Computed values

r2SCAN predicts that Ba2CaAu in Pmmn (-2.4% biaxial strain in the (100) plane, other dimensions held) has a density of states N(E) averaged over approximately EF ± 0.2 eV of 1.099 states/eV per atom, an E_strain of 6.023 meV per atom and an avg. in-plane stress (+ = tension) of -0.881 GPa.
rVV10 gives W2TiSe4Te2 in P3m1 a density of states N(E) averaged over approximately EF ± 0.2 eV of 0.425 states/eV per atom.
PBEsol gives WPd2Pt in I4/mmm a density of states N(E) averaged over approximately EF ± 0.2 eV of 0.575 states/eV per atom and an average band velocity magnitude at EF of 4.691 10⁵ m/s.
WC gives intermetallic NiAgPd2Au2 in P3m1 (using the NiAgPd2In2 cell parameters) a density of states N(E) averaged over approximately EF ± 0.2 eV of 1.066 states/eV per atom, a spin polarization near EF of -56.88 % and a maximum site-projected spin moment of 0.449 Bohr magnetons.